single layer of SnS-type PbSe, after relaxation of an initially polar structure
functional: r2SCAN+rVV10
remark: not checked against measurements; it has no polar well
distance from 5-fold coordinated lead to the nearest selenium atom: 2.79 Å
longest Pb-Se distance for 5-coordinate Pb: 3.09 Å